According to r2SCAN+rVV10, the etch step *Ga + *NH2 + HF(g) + HF(g) → *Ga-F + HF(g) + NH3(g) (HF turning NH2 into NH3, with a second HF as the proton's relay) on NH₂/H-terminated GaN(101̄0) (one NH₂ per surface Ga, one H per surface N) (supercell cross-section 0.99 nm²) (remark: the saddle covers only a later part of the step; the saddle covers only part of the step) has a zero-point correction to the activation barrier (from the start of the path) of 0.02 eV and a ZPE correction to ETS (referenced to the separated reactants) of 0.21 eV.